DFT results

| formula | functional | remark | distance to the nearest Co atom (at its lowest site) [Å] | height above the clean surface's outermost atom (at its lowest site) [Å] | Bader charge (at its lowest site) [e] | magnitude of its Hirshfeld spin moment (at its lowest site) [μB] |
|---|---|---|---|---|---|---|
| single Cu adatom on Sn-substituted Co(0001) (Sn in 1/4 of the top layer) | RPBE | the added element's arrangement is assumed | 2.47 | 1.09 | -0.01 | 0.02 |